DFT results

gas-phase dissociation Hdmap → CH3CH(CH2)OH + NMe2, parent molecule: 1-dimethylamino-2-propanol; B2GP-PLYP-D3(BJ)//ωB97X-D3(BJ) (remark: not checked against measurements); bond dissociation energy at 0 K: 3.36 eV
gas-phase dissociative ionization e⁻ + InMe(NCO) → InMe + NCO⁺ + 2 e⁻; ωB97M-V//ωB97X-D3(BJ) (remark: not checked against measurements); thermodynamic threshold (T = 0 K): 14.24 eV
exchange reaction MoCl₄(g) + Al(CH₃)₃(g) → Mo(CH₃)Cl₃(g) + Al(CH₃)₂Cl(g); ωB97X-D3(BJ); distance between the newly bonded Mo and C atoms in the first product: 2.06 Å; MBO of the newly formed Mo–C bond in product 1: 1.14; Hirshfeld stockholder charge on the first product's molybdenum atom: 0.62 e; d(Al–Cl) of the new bond in the second product: 2.11 Å; MBO(Al–Cl) for the new bond in the second product: 1.14; Hirshfeld charge on Al in the second product: 0.58 e
Si(100) 2×1 with both atoms of every dimer bearing one H, etch step (*Ge)(*Si)(*SiH)SiH + HCl(g) → (*Si)(*SiH)SiHCl + *GeH (HCl breaking the Si-Ge back bond; Ge in place of one of the site's Si neighbours), surface area of 1.18 nm² per cell; r²SCAN+rVV10 (remark: this method missed its lab check on barriers; a lower path may exist); intrinsic activation energy (relative to the adsorbed reactant): 1.36 eV; transition-state energy vs. reactants at infinite separation: 1.19 eV; energy barrier for the back reaction: 1.27 eV; effective barrier, defined as the largest rise from any state to a later state: 1.36 eV